DFT results

Bi1 Cu1 I4 [No. 74]
functional: HSE06+D3
theoretical lowest direct bandgap: 1.94 eV
D_calc: 6.12 g/cm3
E_compound − E_competing phases: 57 meV/atom